First-principles data

Nb3MnFe4Sb4 [P-43m] by r²SCAN → ρ 8.30 g/cm³, signed distance to the hull of all other phases (positive above) 73 meV per atom, E_coh 4.44 eV atom⁻¹
hexagonal chromium ruthenium boride (CrRu5B12) [P-62m, #189], spin-orbit: if heavy by anisotropic Eliashberg theory in r2SCAN → r2SCAN superconducting critical temperature from the anisotropic Eliashberg equations with any spin–orbit coupling (SOC) correction applied 0.0 K
rhombohedral aluminum boride (Al3B4) [R-3m, #166] by DFT-LDA → heat of formation -0.04 eV atom⁻¹
pyrochlore Bi2Ti2O7 by r²SCAN → bulk modulus K 190 GPa
ZnCo2O4 [Fd-3m], temperature: 300 by Boltzmann equation in r2SCAN+U → average κ_lat (r2SCAN+U, 300 K) 61.5 W m-1 K-1, minimum over directions of the lattice thermal conductivity κ_l at 300 K from Boltzmann transport using r2SCAN with a Hubbard U correction 61.52 W m-1 K-1, ratio of maximum to minimum directional lattice thermal conductivity at 300 K from the Boltzmann transport equation with r2SCAN+U 1.00, mean relative phonon linewidth at 300 K (BTE, r2SCAN+U) 0.31 %, coherence fraction κ_C/κ_L at 300 K (r2SCAN+U, BTE) 1.14 %
tetragonal Ga4SiSe4 [I-4, #82] by HSEsol, of the electrons alone, at long wavelengths → birefringence magnitude 0.030, RI 2.801
monoclinic calcium manganese phosphide (Ca3Mn2P4) [C2/m, #12] by r²SCAN → maximum magnetic moment on an individual atom 3.70 μB, saturation magnetic polarisation J_s 0.00 T, E(lowest non-FM order) − E(FM) -305 meV per magnetic atom
triclinic sodium nickel oxide (NaNi4O5) [P-1, #2] by r²SCAN → maximum magnetic moment on an individual atom 1.59 μB, saturation magnetic polarisation J_s 0.00 T, magnitude of the spin polarisation of the Fermi-level density of states 25 %, E(lowest non-FM order) − E(FM) -64 meV per magnetic atom
trigonal calcium hafnium zirconium nitride (CaHfZrN3) [P3m1, #156], wavelength: 555, thickness: 200 by PBEsol, from the optical spectrum → free-carrier plasma energy 4.46 eV
trigonal potassium sodium beryllium fluoride (K3NaBe2F8) [P-3m1, #164] by r²SCAN → bulk modulus K 39 GPa
gallium arsenide (GaAs) by HSE → calculated direct band gap 1.45 eV [lab value: band gap = 1.4 eV (cubic, 298 K)]
orthorhombic La3InPo6 [Cmc2_1, #36], temperature: 900, bands: hse06, carriers: holes, doping: 19 by perturbation theory (r2SCAN) → electronic contribution to the dielectric constant as entered in AMSET 10.2
YScGaSbO7 [Ima2] by r²SCAN → bulk modulus K 159 GPa
trigonal CsRb3Ir4Ta4O24 [P312, #149] by Boltzmann equation in r2SCAN (remark: without scattering by spins) → lattice thermal conductivity anisotropy ratio κ_max/κ_min at 300 K (BTE, r2SCAN) 4.59, lattice thermal conductivity along the least conductive direction at 300 K (BTE, r2SCAN) 0.48 W m-1 K-1, directionally averaged lattice contribution to the thermal conductivity at 300 K (DFT, r2SCAN) 1.64 W m-1 K-1
hexagonal hafnium iridium boride (Hf5Ir3B) [P6_3/mcm, #193], (11-21) facet by GGA-PBEsol → surface energy γ 2.07 J/m²
tetragonal magnesium copper germanide (MgCu2Ge) [I4_1/amd, #141] by r²SCAN → r2SCAN plasma frequency 5.66 eV, r2SCAN square-wire resistivity ρ (w = 8 nm, T = 300 K) 13.4 μΩ cm, ρ_ph(77 K) from Ziman's formula with r2SCAN 1.88 μΩ cm, Drude momentum relaxation time at T = 300 K calculated with r²SCAN 13.9 fs, r2SCAN phonon-limited TCR at 300 K 0.358 % per K, maximum-to-minimum directional resistivity ratio 7.27